With r2SCAN, we obtain for Ca2Pd2Zn (#15) an interband part of Im ε(ω) at a photon energy of 0.5 eV of 65, an interband part of Im ε(ω) at a photon energy of 0.75 eV of 38, an interband part of Im ε(ω) at a photon energy of 1 eV of 27, an interband part of Im ε(ω) at a photon energy of 1.25 eV of 20, an interband part of Im ε(ω) at a photon energy of 1.5 eV of 16 and an interband part of Im ε(ω) at a photon energy of 2 eV of 12.